Relaxed structures from a DFT study of an Al vacancy near the interface of pseudomorphic Al0.5Ga0.5N on GaN(0001)

They can include metastable forms and reference structures, such as a clean host or a free molecule. Learned potentials proposed many of the starting structures, and made any amorphous part.

A periodic cell (Al39Ga120N160, charge +4, net moment 1 μB), relaxed in r2SCAN:
319
Lattice="12.7344 0 0 0 11.0283 0 0 0 25.6158" pbc="T T T"
N 0.006 1.853 0.731
N 3.187 1.855 0.688
N 6.371 1.857 0.736
N 9.552 1.852 0.69
N 1.595 4.608 0.685
N 4.782 4.622 0.711
N 7.961 4.611 0.687
N 11.148 4.61 0.733
N 0.004 7.365 0.689
N 3.199 7.364 0.712
N 6.371 7.365 0.654
N 9.556 7.365 0.738
N 1.599 10.125 0.734
N 4.781 10.123 0.68
N 7.962 10.123 0.73
N 11.146 10.122 0.69
Ga 1.601 0.938 1.374
Ga 4.772 0.93 1.363
Ga 7.968 0.938 1.375
Ga 11.142 0.93 1.362
Ga 0.011 3.691 1.374
Ga 3.183 3.691 1.358
Ga 6.372 3.697 1.373
Ga 9.552 3.685 1.365
Ga 1.595 6.443 1.357
Ga 7.953 6.445 1.361
Ga 11.157 6.447 1.378
Ga 4.789 6.454 1.368
Ga -0.001 9.201 1.364
Ga 3.195 9.206 1.367
Ga 6.364 9.199 1.357
Ga 9.561 9.211 1.377
N 1.597 0.929 3.314
N 4.775 0.925 3.306
N 7.961 0.928 3.313
N 11.143 0.927 3.306
N 0.005 3.686 3.313
N 3.188 3.686 3.302
N 6.369 3.688 3.311
N 9.549 3.685 3.307
N 1.596 6.442 3.301
N 4.782 6.444 3.307
N 7.956 6.442 3.302
N 11.147 6.443 3.315
N 0.001 9.197 3.307
N 3.189 9.197 3.307
N 6.367 9.194 3.3
N 9.553 9.2 3.314
Ga 0.002 1.845 3.948
Ga 6.367 1.846 3.948
Ga 11.144 4.602 3.949
Ga 3.187 7.36 3.949
Ga 9.551 7.359 3.949
Ga 1.595 10.116 3.947
Ga 7.958 10.116 3.949
Ga 3.187 1.848 3.951
Ga 9.553 1.846 3.951
Ga 1.597 4.605 3.951
Ga 4.777 4.605 3.951
Ga 7.96 4.604 3.953
Ga 0.006 7.36 3.952
Ga 6.369 7.361 3.956
Ga 4.778 10.115 3.951
Ga 11.146 10.118 3.951
N 0 1.839 5.899
N 3.185 1.843 5.902
N 6.366 1.842 5.901
N 9.55 1.84 5.9
N 1.595 4.598 5.904
N 4.775 4.6 5.904
N 7.957 4.598 5.905
N 11.142 4.596 5.899
N 0.003 7.353 5.902
N 3.186 7.353 5.903
N 6.366 7.353 5.906
N 9.548 7.353 5.901
N 1.594 10.11 5.9
N 4.776 10.109 5.904
N 7.956 10.11 5.901
N 11.143 10.111 5.9
Ga 1.591 0.92 6.529
Ga 4.775 0.92 6.529
Ga 7.958 0.92 6.529
Ga 11.142 0.92 6.53
Ga -0.001 3.677 6.528
Ga 3.185 3.679 6.535
Ga 6.365 3.678 6.536
Ga 9.551 3.676 6.529
Ga 1.594 6.436 6.535
Ga 4.775 6.435 6.54
Ga 7.958 6.436 6.537
Ga 11.142 6.434 6.529
Ga 0 9.193 6.529
Ga 3.183 9.19 6.535
Ga 6.367 9.19 6.537
Ga 9.55 9.192 6.529
N 1.589 0.915 8.489
N 4.773 0.913 8.488
N 7.956 0.914 8.489
N 11.14 0.915 8.487
N 3.185 3.673 8.499
N 6.361 3.672 8.502
N 9.549 3.67 8.487
N 12.731 3.671 8.488
N 1.594 6.432 8.498
N 4.773 6.429 8.509
N 7.953 6.431 8.5
N 11.139 6.428 8.489
N 3.181 9.182 8.501
N 6.365 9.181 8.5
N 9.548 9.187 8.489
N 12.731 9.187 8.487
Ga 3.182 1.829 9.107
Ga 6.364 1.827 9.111
Ga 9.549 1.832 9.109
Ga 12.729 1.832 9.109
Ga 1.587 4.589 9.106
Ga 4.772 4.591 9.125
Ga 7.961 4.589 9.107
Ga 11.139 4.589 9.108
Ga 3.182 7.346 9.126
Ga 6.364 7.346 9.125
Ga 9.55 7.35 9.11
Ga 12.73 7.351 9.105
Ga 1.584 10.105 9.11
Ga 4.774 10.107 9.109
Ga 7.959 10.104 9.11
Ga 11.14 10.106 9.109
N 3.182 1.823 11.074
N 6.362 1.818 11.082
N 9.547 1.825 11.075
N 12.725 1.826 11.077
N 1.585 4.584 11.072
N 4.769 4.59 11.12
N 7.962 4.582 11.073
N 11.135 4.584 11.076
N 3.184 7.339 11.122
N 6.358 7.339 11.119
N 9.547 7.345 11.078
N 12.729 7.346 11.07
N 1.581 10.098 11.079
N 4.774 10.104 11.077
N 7.954 10.097 11.079
N 11.138 10.1 11.075
Ga 1.581 0.91 11.685
Ga 4.769 0.908 11.703
Ga 7.961 0.905 11.692
Ga 11.136 0.906 11.7
Ga 3.161 3.653 11.684
Ga 6.38 3.653 11.674
Ga 9.552 3.657 11.696
Ga 12.724 3.663 11.685
Ga 1.568 6.415 11.684
Ga 4.772 6.423 11.712
Ga 7.971 6.413 11.688
Ga 11.139 6.421 11.682
Ga 3.178 9.2 11.681
Ga 6.364 9.195 11.694
Ga 9.548 9.184 11.691
Ga 12.723 9.18 11.697
N 6.412 3.657 13.645
N 11.169 6.432 13.65
N 1.608 0.925 13.653
N 4.739 0.883 13.693
N 7.99 0.911 13.667
N 11.105 0.885 13.681
N 3.128 3.625 13.671
N 9.52 3.634 13.677
N 0.022 3.68 13.652
N 1.534 6.396 13.671
N 7.947 6.391 13.671
N 3.205 9.222 13.658
N 6.335 9.174 13.68
N 9.571 9.197 13.665
N 12.693 9.158 13.681
N 4.8 6.433 13.856
Al 3.167 1.805 14.239
Al 9.55 1.818 14.247
Ga 12.72 1.827 14.25
Ga 4.771 4.471 14.184
Al 1.573 4.575 14.235
Al 7.97 4.569 14.229
Ga 11.137 4.578 14.248
Ga 9.567 7.342 14.244
Al 12.711 7.342 14.238
Ga 3.088 7.391 14.191
Al 6.444 7.377 14.191
Ga 1.565 10.111 14.25
Al 11.134 10.099 14.245
Ga 6.374 1.802 14.254
Al 4.777 10.098 14.254
Ga 7.959 10.096 14.271
N 7.923 4.547 16.135
N 1.555 4.564 16.148
Al 4.766 6.408 16.064
N 6.37 7.318 16.134
N 12.697 7.32 16.148
N 0.019 1.845 16.224
N 3.144 1.799 16.151
N 6.393 1.832 16.234
N 9.505 1.788 16.157
N 4.8 4.567 16.214
N 11.164 4.595 16.224
N 3.192 7.367 16.221
N 9.584 7.357 16.217
N 1.611 10.115 16.226
N 4.75 10.058 16.185
N 11.095 10.075 16.156
N 7.951 10.083 16.278
Ga 3.158 3.652 16.746
Al 6.378 3.656 16.749
Ga 1.569 6.412 16.749
Ga 7.966 6.398 16.729
Al 1.576 0.911 16.765
Ga 4.764 0.904 16.767
Al 7.955 0.892 16.782
Ga 11.131 0.899 16.779
Ga 9.546 3.642 16.768
Al 12.726 3.663 16.773
Al 11.143 6.415 16.764
Ga 6.337 9.117 16.8
Al 3.17 9.188 16.761
Al 9.548 9.172 16.78
Ga 12.713 9.175 16.769
N 1.606 0.947 18.67
N 4.737 0.903 18.748
N 7.985 0.893 18.693
N 9.532 3.615 18.744
N 0.039 3.699 18.677
N 3.139 3.65 18.73
N 6.416 3.671 18.667
N 8.193 6.252 18.653
N 1.551 6.411 18.732
N 11.188 6.434 18.671
N 3.191 9.239 18.675
N 9.579 9.198 18.694
N 12.691 9.163 18.747
N 11.112 0.887 18.75
N 6.281 9.055 18.918
Al 3.14 1.807 19.317
Ga 6.394 1.778 19.336
Al 9.56 1.807 19.32
Ga 12.721 1.852 19.324
Al 7.985 4.513 19.327
Al 1.571 4.59 19.326
Ga 11.151 4.583 19.316
Ga 9.612 7.37 19.322
Al 12.69 7.354 19.315
Al 11.14 10.11 19.327
Ga 1.526 10.163 19.329
Ga 4.79 4.239 19.4
Ga 2.882 7.547 19.411
Ga 8.027 10.107 19.389
Al 4.675 10.17 19.368
N 5.923 7.836 19.525
N 6.048 7.689 20.783
N 9.523 1.824 21.211
N 3.138 1.854 21.203
N 1.552 4.595 21.208
N 4.819 4.646 21.239
N 7.926 4.58 21.207
N 12.71 7.351 21.203
N 11.109 10.095 21.216
N 4.701 10.162 21.23
N 0.027 1.871 21.281
N 6.399 1.886 21.285
N 11.176 4.629 21.279
N 3.18 7.406 21.266
N 9.608 7.394 21.279
N 1.614 10.152 21.279
N 8.02 10.172 21.314
Al 4.709 6.447 21.789
Al 1.583 0.946 21.877
Ga 11.145 0.918 21.878
Ga 4.746 0.984 21.895
Al 7.981 0.969 21.894
Ga 9.595 3.639 21.883
Al 0.001 3.683 21.872
Ga 3.128 3.683 21.891
Al 6.391 3.692 21.897
Ga 1.545 6.423 21.898
Al 11.199 6.442 21.877
Al 9.576 9.222 21.902
Ga 12.722 9.204 21.883
Al 3.167 9.255 21.903
Ga 6.36 9.377 21.883
Ga 8.246 6.283 21.956
N 4.841 6.492 23.654
N 4.743 0.925 23.825
N 11.112 0.916 23.821
N 1.634 0.962 23.756
N 7.996 0.964 23.767
N 0.042 3.716 23.753
N 3.16 3.685 23.814
N 6.405 3.719 23.756
N 9.52 3.674 23.817
N 1.568 6.432 23.821
N 7.934 6.431 23.8
N 11.187 6.472 23.754
N 3.22 9.233 23.762
N 6.336 9.19 23.786
N 9.595 9.229 23.77
N 12.706 9.187 23.822
Al 9.556 1.849 24.427
Ga 0.009 1.86 24.414
Al 3.18 1.856 24.427
Ga 6.374 1.857 24.427
Al 1.588 4.609 24.424
Ga 4.789 4.629 24.398
Al 7.958 4.586 24.436
Ga 11.16 4.613 24.419
Al 0.005 7.373 24.427
Ga 3.199 7.38 24.399
Al 6.366 7.378 24.391
Ga 9.592 7.393 24.438
Ga 1.593 10.138 24.421
Al 4.767 10.133 24.421
Ga 7.979 10.138 24.421
Al 11.151 10.13 24.426

A periodic cell (Al39Ga120N160, charge +3), relaxed in r2SCAN:
319
Lattice="12.7344 0 0 0 11.0283 0 0 0 25.6158" pbc="T T T"
N 0.006 1.854 0.729
N 3.186 1.857 0.686
N 6.371 1.859 0.733
N 9.553 1.852 0.686
N 1.595 4.609 0.683
N 4.782 4.623 0.707
N 7.961 4.612 0.678
N 11.149 4.61 0.728
N 0.004 7.365 0.686
N 3.198 7.366 0.711
N 6.37 7.366 0.65
N 9.555 7.365 0.729
N 1.599 10.126 0.733
N 4.781 10.124 0.679
N 7.962 10.124 0.726
N 11.146 10.122 0.688
Ga 6.365 9.2 1.35
Ga 1.601 0.939 1.369
Ga 4.772 0.932 1.357
Ga 7.968 0.938 1.367
Ga 11.142 0.931 1.355
Ga 0.01 3.692 1.367
Ga 3.184 3.693 1.352
Ga 6.373 3.699 1.363
Ga 9.551 3.687 1.355
Ga 1.594 6.444 1.351
Ga 7.954 6.446 1.351
Ga 11.156 6.447 1.369
Ga 4.789 6.455 1.362
Ga -0.001 9.202 1.358
Ga 3.195 9.207 1.361
Ga 9.561 9.21 1.367
N 1.597 0.93 3.311
N 4.776 0.926 3.303
N 7.961 0.928 3.309
N 11.143 0.927 3.302
N 0.006 3.687 3.31
N 3.188 3.687 3.299
N 6.369 3.689 3.305
N 9.549 3.685 3.301
N 1.596 6.442 3.298
N 4.782 6.445 3.303
N 7.957 6.442 3.297
N 11.147 6.444 3.31
N 0.002 9.198 3.304
N 3.189 9.198 3.305
N 6.367 9.195 3.296
N 9.553 9.2 3.308
Ga 0.002 1.846 3.944
Ga 3.187 1.849 3.948
Ga 6.368 1.848 3.943
Ga 9.553 1.847 3.946
Ga 1.597 4.605 3.947
Ga 4.777 4.606 3.947
Ga 7.961 4.605 3.948
Ga 11.144 4.603 3.943
Ga 0.005 7.361 3.947
Ga 3.187 7.36 3.945
Ga 9.551 7.36 3.943
Ga 1.595 10.117 3.944
Ga 4.779 10.116 3.947
Ga 7.959 10.116 3.943
Ga 11.146 10.118 3.946
Ga 6.37 7.361 3.95
N 0 1.84 5.896
N 3.185 1.843 5.899
N 6.367 1.843 5.896
N 9.551 1.84 5.896
N 1.595 4.599 5.901
N 4.776 4.6 5.9
N 7.958 4.599 5.9
N 11.142 4.597 5.895
N 0.003 7.354 5.899
N 3.186 7.354 5.899
N 6.366 7.354 5.902
N 9.549 7.353 5.896
N 1.595 10.111 5.897
N 4.777 10.11 5.9
N 7.956 10.11 5.896
N 11.143 10.112 5.896
Ga 1.592 0.921 6.528
Ga 4.776 0.921 6.528
Ga 7.959 0.921 6.527
Ga 11.142 0.921 6.528
Ga 0 3.677 6.527
Ga 3.186 3.679 6.534
Ga 6.365 3.678 6.534
Ga 9.551 3.677 6.527
Ga 1.594 6.436 6.534
Ga 4.775 6.435 6.538
Ga 7.958 6.436 6.534
Ga 11.142 6.434 6.527
Ga 0 9.193 6.528
Ga 3.184 9.19 6.534
Ga 6.368 9.191 6.535
Ga 9.55 9.192 6.527
N 1.59 0.915 8.488
N 4.774 0.913 8.486
N 7.956 0.914 8.486
N 11.14 0.915 8.485
N 3.186 3.673 8.496
N 6.361 3.672 8.498
N 9.549 3.671 8.483
N 12.732 3.672 8.486
N 1.594 6.432 8.496
N 4.773 6.429 8.504
N 7.954 6.431 8.495
N 11.14 6.429 8.485
N 3.182 9.182 8.499
N 6.365 9.182 8.496
N 9.549 9.187 8.485
N 12.731 9.188 8.485
Ga 3.183 1.83 9.11
Ga 6.365 1.828 9.113
Ga 9.55 1.833 9.111
Ga 12.729 1.833 9.112
Ga 1.587 4.59 9.108
Ga 4.773 4.592 9.127
Ga 7.962 4.589 9.109
Ga 11.139 4.59 9.111
Ga 3.183 7.346 9.129
Ga 6.365 7.346 9.127
Ga 9.55 7.35 9.111
Ga 12.73 7.351 9.107
Ga 1.585 10.105 9.112
Ga 4.775 10.106 9.112
Ga 7.959 10.104 9.113
Ga 11.14 10.106 9.111
N 3.183 1.823 11.074
N 6.363 1.819 11.081
N 9.548 1.826 11.073
N 12.725 1.826 11.077
N 1.586 4.584 11.072
N 4.77 4.59 11.116
N 7.963 4.582 11.069
N 11.135 4.584 11.074
N 3.185 7.338 11.119
N 6.359 7.339 11.111
N 9.548 7.345 11.074
N 12.73 7.346 11.069
N 1.582 10.098 11.079
N 4.775 10.103 11.076
N 7.955 10.097 11.077
N 11.138 10.1 11.074
Ga 1.582 0.91 11.69
Ga 4.771 0.907 11.708
Ga 7.962 0.903 11.698
Ga 11.135 0.906 11.706
Ga 3.164 3.654 11.69
Ga 6.381 3.655 11.68
Ga 9.55 3.659 11.704
Ga 12.724 3.664 11.691
Ga 1.57 6.416 11.69
Ga 4.776 6.423 11.724
Ga 7.971 6.414 11.695
Ga 11.138 6.422 11.69
Ga 3.18 9.198 11.687
Ga 6.365 9.192 11.7
Ga 9.548 9.182 11.699
Ga 12.723 9.18 11.702
N 6.412 3.659 13.645
N 11.168 6.432 13.649
N 1.609 0.925 13.655
N 4.741 0.881 13.694
N 7.99 0.91 13.668
N 11.105 0.885 13.681
N 3.131 3.626 13.673
N 9.519 3.635 13.677
N 0.022 3.68 13.653
N 1.537 6.396 13.672
N 7.947 6.391 13.663
N 3.207 9.219 13.66
N 6.337 9.17 13.679
N 9.571 9.196 13.664
N 12.693 9.158 13.681
N 4.803 6.433 13.832
Al 3.17 1.805 14.245
Ga 4.774 4.479 14.194
Al 1.574 4.575 14.241
Al 7.97 4.575 14.247
Al 12.71 7.341 14.245
Ga 3.098 7.386 14.2
Al 6.449 7.372 14.211
Ga 6.376 1.804 14.262
Al 9.549 1.82 14.256
Ga 12.72 1.827 14.257
Ga 11.134 4.579 14.26
Ga 9.561 7.338 14.267
Ga 1.567 10.109 14.257
Al 4.781 10.094 14.263
Ga 7.959 10.093 14.283
Al 11.131 10.097 14.253
N 7.922 4.546 16.136
Al 4.778 6.411 16.105
N 6.374 7.314 16.132
N 12.699 7.319 16.149
N 0.019 1.844 16.227
N 3.146 1.799 16.154
N 6.394 1.83 16.235
N 9.505 1.787 16.16
N 1.556 4.564 16.151
N 4.801 4.567 16.217
N 11.164 4.594 16.227
N 3.196 7.365 16.225
N 9.585 7.357 16.218
N 1.612 10.115 16.228
N 4.753 10.056 16.19
N 11.096 10.075 16.158
N 7.95 10.079 16.281
Al 1.577 0.912 16.771
Ga 4.768 0.902 16.776
Al 7.956 0.887 16.791
Ga 11.127 0.898 16.788
Ga 9.537 3.648 16.789
Ga 3.16 3.652 16.754
Al 6.388 3.658 16.758
Al 12.723 3.664 16.78
Ga 1.568 6.412 16.758
Ga 7.973 6.39 16.847
Al 11.136 6.417 16.782
Ga 6.34 9.1 16.821
Al 3.174 9.19 16.768
Al 9.548 9.162 16.792
Ga 12.711 9.173 16.776
N 1.609 0.949 18.675
N 7.985 0.883 18.699
N 0.042 3.697 18.681
N 3.146 3.655 18.735
N 6.425 3.664 18.669
N 8.069 6.313 18.717
N 1.562 6.413 18.736
N 11.203 6.437 18.678
N 3.19 9.243 18.679
N 9.582 9.189 18.698
N 4.739 0.904 18.754
N 11.114 0.879 18.757
N 9.531 3.601 18.755
N 12.695 9.164 18.75
N 6.268 9.056 18.932
Al 3.146 1.811 19.319
Ga 6.404 1.787 19.335
Al 9.557 1.808 19.322
Ga 12.717 1.853 19.324
Al 1.572 4.591 19.328
Al 7.995 4.602 19.297
Ga 11.138 4.59 19.308
Ga 9.538 7.314 19.287
Al 12.687 7.352 19.318
Al 11.133 10.097 19.327
Ga 1.526 10.164 19.331
Ga 4.808 4.248 19.395
Ga 2.897 7.546 19.413
Ga 8.024 10.085 19.384
Al 4.681 10.168 19.372
N 5.897 7.83 19.545
N 6.026 7.694 20.808
N 9.525 1.82 21.216
N 3.138 1.859 21.206
N 1.553 4.597 21.211
N 7.933 4.574 21.208
N 4.82 4.652 21.239
N 12.711 7.353 21.208
N 11.111 10.095 21.22
N 4.698 10.17 21.238
N 0.028 1.871 21.284
N 6.4 1.885 21.289
N 11.177 4.629 21.28
N 3.172 7.409 21.273
N 9.612 7.394 21.278
N 1.613 10.155 21.283
N 8.02 10.17 21.316
Al 4.714 6.458 21.783
Al 1.584 0.95 21.875
Ga 11.143 0.917 21.874
Ga 4.749 0.987 21.892
Al 7.982 0.965 21.888
Ga 9.588 3.644 21.869
Ga 3.134 3.689 21.885
Al 6.4 3.696 21.885
Al 12.732 3.686 21.867
Ga 8.232 6.293 21.921
Ga 1.543 6.426 21.895
Al 11.189 6.445 21.865
Al 9.576 9.212 21.89
Ga 12.721 9.204 21.879
Al 3.167 9.258 21.902
Ga 6.361 9.373 21.878
N 4.839 6.495 23.655
N 4.743 0.928 23.826
N 11.113 0.916 23.822
N 1.635 0.964 23.757
N 7.996 0.965 23.766
N 0.043 3.717 23.753
N 3.16 3.687 23.813
N 6.404 3.72 23.752
N 9.521 3.674 23.815
N 1.568 6.432 23.823
N 7.93 6.434 23.786
N 11.188 6.472 23.751
N 3.219 9.235 23.764
N 6.335 9.192 23.787
N 9.595 9.23 23.767
N 12.706 9.188 23.823
Ga 0.008 1.861 24.408
Al 3.181 1.859 24.421
Ga 6.375 1.86 24.418
Al 9.557 1.852 24.419
Al 1.588 4.61 24.419
Ga 4.79 4.631 24.389
Al 7.96 4.592 24.42
Ga 11.158 4.614 24.408
Al 0.003 7.373 24.42
Ga 3.199 7.38 24.393
Al 6.368 7.378 24.382
Ga 9.587 7.39 24.42
Ga 1.592 10.139 24.416
Al 4.768 10.135 24.415
Ga 7.98 10.138 24.412
Al 11.15 10.13 24.419

A periodic cell (Al39Ga120N160, charge +2, net moment 1 μB), relaxed in r2SCAN:
319
Lattice="12.7344 0 0 0 11.0283 0 0 0 25.6158" pbc="T T T"
N 0.018 1.828 0.731
N 3.199 1.824 0.682
N 6.381 1.825 0.727
N 9.562 1.821 0.686
N 1.606 4.583 0.685
N 4.792 4.59 0.715
N 7.972 4.581 0.684
N 11.16 4.583 0.736
N 0.018 7.34 0.685
N 3.209 7.337 0.709
N 6.38 7.337 0.657
N 9.567 7.34 0.727
N 1.612 10.097 0.726
N 4.797 10.088 0.652
N 7.967 10.092 0.704
N 11.157 10.096 0.685
Ga 4.785 0.895 1.338
Ga 11.151 0.904 1.348
Ga 3.195 3.662 1.344
Ga 9.559 3.658 1.349
Ga 1.606 6.42 1.345
Ga 7.967 6.418 1.342
Ga 0.011 9.177 1.348
Ga 3.211 9.18 1.345
Ga 6.376 9.171 1.337
Ga 1.612 0.91 1.359
Ga 7.976 0.903 1.352
Ga 0.021 3.667 1.363
Ga 6.385 3.667 1.355
Ga 4.8 6.426 1.355
Ga 11.164 6.425 1.361
Ga 9.567 9.183 1.35
N 1.603 0.912 3.307
N 4.782 0.906 3.293
N 7.968 0.909 3.301
N 11.149 0.911 3.3
N 0.012 3.671 3.31
N 3.193 3.668 3.297
N 6.375 3.669 3.303
N 9.556 3.667 3.301
N 1.602 6.426 3.298
N 4.787 6.427 3.302
N 7.963 6.425 3.295
N 11.153 6.428 3.308
N 0.008 9.182 3.3
N 3.197 9.182 3.296
N 6.373 9.179 3.291
N 9.559 9.184 3.3
Ga 0.007 1.83 3.938
Ga 3.194 1.831 3.938
Ga 6.374 1.829 3.933
Ga 9.558 1.83 3.938
Ga 1.603 4.589 3.942
Ga 4.783 4.588 3.938
Ga 7.966 4.589 3.94
Ga 11.149 4.588 3.938
Ga 0.011 7.345 3.941
Ga 3.193 7.345 3.938
Ga 6.376 7.345 3.941
Ga 9.556 7.345 3.935
Ga 1.602 10.1 3.935
Ga 4.785 10.1 3.939
Ga 7.964 10.1 3.935
Ga 11.15 10.102 3.938
N 0.002 1.835 5.893
N 3.187 1.838 5.894
N 6.369 1.837 5.891
N 9.552 1.835 5.893
N 1.596 4.594 5.899
N 4.777 4.595 5.896
N 7.959 4.594 5.897
N 11.144 4.592 5.893
N 0.004 7.349 5.896
N 3.187 7.349 5.896
N 6.368 7.349 5.897
N 9.55 7.349 5.892
N 1.596 10.105 5.892
N 4.778 10.104 5.896
N 7.958 10.105 5.892
N 11.144 10.106 5.892
Ga 1.593 0.917 6.522
Ga 4.778 0.917 6.522
Ga 7.96 0.917 6.523
Ga 11.143 0.916 6.524
Ga 0 3.674 6.525
Ga 3.187 3.675 6.529
Ga 6.367 3.674 6.528
Ga 9.552 3.674 6.524
Ga 1.595 6.433 6.53
Ga 4.777 6.431 6.532
Ga 7.959 6.432 6.529
Ga 11.143 6.43 6.524
Ga 0.001 9.188 6.523
Ga 3.185 9.186 6.529
Ga 6.369 9.186 6.529
Ga 9.552 9.188 6.523
N 1.586 0.922 8.483
N 4.771 0.922 8.48
N 7.954 0.922 8.484
N 11.137 0.921 8.482
N 3.183 3.681 8.493
N 6.359 3.681 8.493
N 9.546 3.679 8.483
N 12.727 3.679 8.486
N 1.589 6.438 8.493
N 4.77 6.435 8.499
N 7.95 6.438 8.491
N 11.136 6.435 8.485
N 3.178 9.188 8.494
N 6.363 9.189 8.491
N 9.546 9.192 8.483
N 12.727 9.193 8.482
Ga 3.179 1.839 9.106
Ga 6.362 1.839 9.11
Ga 9.547 1.843 9.111
Ga 12.726 1.84 9.111
Ga 1.584 4.597 9.108
Ga 4.77 4.6 9.127
Ga 7.957 4.598 9.11
Ga 11.134 4.598 9.115
Ga 3.179 7.352 9.126
Ga 6.361 7.354 9.124
Ga 9.545 7.356 9.112
Ga 12.725 7.357 9.109
Ga 1.581 10.112 9.108
Ga 4.772 10.115 9.106
Ga 7.957 10.112 9.111
Ga 11.136 10.113 9.111
N 3.173 1.844 11.067
N 6.356 1.844 11.074
N 12.718 1.844 11.075
N 9.544 1.851 11.072
N 1.577 4.601 11.072
N 4.764 4.608 11.114
N 7.954 4.604 11.072
N 11.126 4.604 11.081
N 3.174 7.353 11.112
N 6.351 7.357 11.105
N 9.536 7.359 11.075
N 12.717 7.362 11.072
N 1.572 10.116 11.072
N 4.767 10.123 11.066
N 7.952 10.116 11.073
N 11.131 10.117 11.072
Ga 1.577 0.929 11.691
Ga 4.763 0.93 11.701
Ga 7.955 0.928 11.693
Ga 11.127 0.924 11.707
Ga 3.158 3.675 11.693
Ga 6.373 3.677 11.692
Ga 9.538 3.683 11.714
Ga 12.716 3.682 11.696
Ga 1.559 6.435 11.694
Ga 4.767 6.444 11.729
Ga 7.957 6.436 11.704
Ga 11.124 6.443 11.703
Ga 3.17 9.215 11.68
Ga 6.358 9.213 11.697
Ga 9.542 9.196 11.702
Ga 12.716 9.198 11.706
N 7.984 0.953 13.65
N 3.191 9.242 13.641
N 4.73 0.92 13.673
N 11.094 0.912 13.68
N 1.601 0.952 13.652
N 0.009 3.707 13.657
N 3.122 3.659 13.673
N 6.404 3.697 13.661
N 9.5 3.677 13.692
N 1.516 6.422 13.675
N 7.922 6.426 13.678
N 11.142 6.464 13.67
N 6.327 9.208 13.664
N 9.568 9.209 13.664
N 12.683 9.182 13.682
N 4.788 6.467 13.817
Al 3.162 1.837 14.25
Ga 4.762 4.519 14.21
Al 1.563 4.601 14.25
Ga 3.083 7.412 14.2
Al 6.422 7.419 14.223
Al 4.763 10.132 14.247
Ga 6.364 1.832 14.266
Al 9.539 1.855 14.256
Ga 12.712 1.851 14.263
Al 7.952 4.619 14.278
Ga 11.124 4.608 14.274
Ga 9.528 7.363 14.296
Al 12.691 7.368 14.259
Ga 1.56 10.135 14.26
Ga 7.959 10.134 14.271
Al 11.122 10.122 14.257
Al 4.755 6.459 16.141
N 6.333 7.389 16.14
N 4.712 10.11 16.132
N 3.133 1.839 16.151
N 9.507 1.846 16.153
N 0.012 1.873 16.228
N 6.384 1.867 16.229
N 1.543 4.592 16.156
N 4.791 4.612 16.228
N 7.901 4.622 16.198
N 11.154 4.63 16.241
N 12.661 7.344 16.165
N 3.164 7.392 16.216
N 1.598 10.142 16.226
N 7.987 10.149 16.215
N 11.089 10.1 16.158
N 9.515 7.367 16.285
Al 1.574 0.94 16.776
Ga 4.753 0.923 16.792
Al 7.96 0.933 16.791
Ga 11.117 0.929 16.792
Ga 3.152 3.682 16.776
Al 6.367 3.681 16.784
Ga 9.53 3.689 16.803
Al 12.715 3.691 16.792
Ga 1.542 6.438 16.768
Al 11.099 6.446 16.808
Al 3.174 9.224 16.761
Al 9.529 9.21 16.801
Ga 12.702 9.204 16.791
Ga 7.857 6.47 16.874
Ga 6.342 9.241 16.856
N 1.607 0.966 18.676
N 8.028 0.984 18.68
N 0.033 3.72 18.691
N 6.415 3.672 18.683
N 1.527 6.429 18.743
N 11.112 6.467 18.707
N 3.2 9.243 18.663
N 9.583 9.223 18.695
N 6.331 9.406 18.711
N 4.704 0.949 18.754
N 11.113 0.915 18.755
N 3.15 3.693 18.75
N 9.517 3.684 18.767
N 12.691 9.181 18.758
N 7.777 6.433 18.972
Al 3.151 1.828 19.331
Ga 6.39 1.768 19.321
Al 9.559 1.85 19.334
Ga 12.724 1.862 19.334
Al 1.573 4.604 19.341
Ga 11.142 4.612 19.348
Al 12.657 7.368 19.331
Al 4.792 10.133 19.306
Ga 7.949 10.129 19.299
Al 11.127 10.125 19.332
Ga 1.554 10.168 19.327
Ga 4.821 4.308 19.424
Al 7.951 4.531 19.389
Ga 9.522 7.417 19.392
Ga 2.891 7.557 19.41
N 6.481 6.753 19.594
N 6.468 7.132 20.981
N 3.154 1.807 21.218
N 9.539 1.8 21.224
N 1.57 4.566 21.222
N 12.727 7.323 21.216
N 3.255 7.353 21.248
N 4.751 10.068 21.2
N 11.129 10.08 21.221
N 0.045 1.849 21.291
N 6.412 1.83 21.282
N 7.956 4.513 21.255
N 4.82 4.563 21.29
N 11.192 4.605 21.302
N 9.626 7.364 21.325
N 1.642 10.115 21.28
N 8.028 10.116 21.272
Ga 6.402 9.178 21.737
Al 4.817 6.388 21.796
Al 1.603 0.911 21.874
Ga 4.781 0.898 21.864
Al 7.987 0.903 21.864
Ga 11.152 0.9 21.875
Ga 3.156 3.639 21.895
Al 6.414 3.63 21.902
Ga 9.584 3.631 21.892
Al 0.014 3.663 21.877
Ga 1.582 6.399 21.888
Ga 8.058 6.356 21.886
Al 11.183 6.422 21.887
Ga 0.004 9.18 21.875
Al 3.216 9.207 21.873
Al 9.582 9.192 21.879
N 4.851 6.442 23.681
N 6.353 9.12 23.723
N 3.235 9.19 23.744
N 1.646 0.925 23.758
N 4.758 0.877 23.811
N 8.01 0.922 23.753
N 11.128 0.885 23.825
N 3.168 3.643 23.827
N 9.541 3.637 23.836
N 0.058 3.685 23.762
N 6.42 3.674 23.77
N 1.586 6.401 23.819
N 7.95 6.391 23.812
N 11.207 6.439 23.769
N 9.611 9.198 23.762
N 12.72 9.157 23.821
Ga 0.022 1.827 24.405
Al 3.199 1.814 24.41
Ga 6.389 1.813 24.405
Al 9.565 1.814 24.413
Al 1.605 4.577 24.417
Ga 4.803 4.587 24.391
Al 7.979 4.569 24.415
Ga 11.17 4.583 24.412
Al 0.019 7.342 24.415
Ga 3.223 7.339 24.384
Al 6.391 7.331 24.382
Ga 9.585 7.346 24.403
Ga 1.614 10.099 24.402
Al 4.801 10.078 24.371
Ga 7.976 10.086 24.371
Al 11.159 10.097 24.411
